Computed values

Task: estimate the DFT (r2SCAN) result for Zn3NCl2I (Pm).
Answer: mean distance between the nitrogen site and the 4 closest atoms 1.946 Å

Q: What does DFT (r2SCAN) give for Sr2FeO2F2 (I4/mmm, no. 139)?
A: The density of electronic states g(E) within roughly 0.2 eV on either side of the Fermi level is 0.093 states/eV per atom, the spin polarisation near the Fermi level is -42.97 % and the maximum atom-resolved spin moment is 3.358 μB.

Q: What does GW (G0W0@HSE06) give for FeGe2 (P4_2/mnm, no. 136)?
A: The theoretical lowest direct bandgap is 1.440 eV.

Q: What does PET-OMat-S (machine-learned potential) give for ZnWN2 (P6_3mc, no. 186)?
A: The Voigt–Reuss–Hill shear modulus is 126.8 GPa, the isotropic Young's modulus in the Voigt–Reuss–Hill (VRH) scheme is 326.1 GPa, the elastic constant C11 is 486.0 GPa, the elastic constant C12 is 141.8 GPa, the elastic constant C13 is 100.7 GPa and the elastic constant C33 is 631.7 GPa.

Task: estimate the DFT (LDA) result for CoNiZn2 (P4/mmm, no. 123).
Answer: density of electronic states g(E) within roughly 0.2 eV on either side of the Fermi level 1.004 states/eV per atom, ⟨v_F⟩ 2.615 10⁵ m/s, spin polarisation near the Fermi level -65.96 % and maximum atom-resolved spin moment 0.936 μB

Q: What does hybrid DFT (HSE06) give for V5Al (Cmmm, no. 65) (remark: doubtful: it includes the strain energy of another functional's geometry)?
A: The ΔH_f is -0.17 eV/atom.

Q: What does DFT (PBEsol) give for CaSrGe (F-43m, no. 216)?
A: The ΔH_f is -0.56 eV/atom.

Q: What does DFT (PBEsol) give for BaGa2Se2Te2 (Cccm, no. 66) (remark: doubtful)?
A: The ε(0) is 11.9.

Q: What does hybrid DFT (HSE06) give for CaCuF6 (R-3, no. 148) (-0.8% biaxial strain in the (0001) plane) (remark: doubtful: the run may have ended in a false, metastable or unconverged electronic or spin state)?
A: The theoretical band gap is 0.00 eV.

Task: estimate the DFT (r2SCAN) result for MoGeO2 (C2/m, no. 12) (-3% biaxial strain in the (010) plane).
Answer: first-shell Mo bond distance (max.) 2.092 Å and out-of-plane strain ε_⊥ for the (010) orientation 1.788 %

Q: What does HSE06+BSE give for KZn2BS3Cl2 (R32, no. 155)?
A: The binding energy E_bind of the lowest momentum-direct exciton is 0.769 eV, the lowest bright exciton energy is 3.577 eV and the n at 589 nm including e–h interaction is 2.125.

Q: What does r²SCAN-L give for V2Fe (P-3m1) (at 7.5 GPa)?
A: The volume is 11.7 Å^3/atom.

Q: What does DFT (r2SCAN) give for Sc3PtO (Pm-3m)?
A: The theoretical band gap is 0.00 eV.

Task: estimate the DFT (r2SCAN) result for CdZn3Se2Te2 (Cm, no. 8) (+3.6% biaxial strain in the (001) plane, other dimensions held) (remark: without LO-TO splitting).
Answer: highest Γ-point phonon frequency 182 cm^-1

Q: What does DFT (PBEsol) give for MnZn2CoSe4 (P-42m, no. 111) (remark: doubtful)?
A: The volume is 21.2 Å^3/atom.

Q: What does rSCAN give for CaY2InC (P4/mmm, no. 123)?
A: The ΔH_f is -0.50 eV/atom.

Task: estimate the DFT (r2SCAN) result for Na3TaSe3S (Cm) (remark: without LO-TO splitting).
Answer: highest Γ-point phonon frequency 413 cm^-1

Q: What does AM05 give for InGa2 (I4/mmm) (on the lattice of InSn2) (remark: doubtful: it relaxed to a cell whose proportions differ from the given one's by over 8%)?
A: The density of electronic states g(E) within roughly 0.2 eV on either side of the Fermi level is 0.544 states/eV per atom and the ⟨v_F⟩ is 8.598 10⁵ m/s.

Task: estimate the DFT (LDA) result for AuBiOSe (P4/nmm, no. 129) (on the lattice of AgBiOSe) (remark: without LO-TO splitting).
Answer: highest Γ-point phonon frequency 413 cm^-1

Q: What does DFT (PBEsol) give for MgPb2S2Se (I4/mmm, no. 139)?
A: The compression modulus is 56 GPa.

Q: What does DFT (r2SCAN) give for MoPdSe4 (P2_1/c, no. 14) (remark: doubtful: the cell and its end members may not have kept one structure)?
A: The enthalpy of mixing ΔH_mix from the Pbca end members PdSe2 and MoSe2 is -1.131 meV atom⁻¹.

Q: What does DFT (PBEsol) give for MgZnO2 (P-3m1, no. 164)?
A: The volume is 9.5 Å^3/atom.

Task: estimate the MACE-MPA-0 (machine-learned potential) result for TaWNb8 (P-1, no. 2).
Answer: polycrystalline transverse sound velocity 1.419 km s⁻¹ and Debye temperature from elastic constants 183.5 K

Q: What does LC-ωPBE give for BaSrZrPdO6 (F-43m) (remark: doubtful: the cell and its end members may not have kept one structure)?
A: The enthalpy of mixing ΔH_mix from the Fm-3m end members Ba2ZrPdO6 and Sr2ZrPdO6 is 4.678 meV atom⁻¹.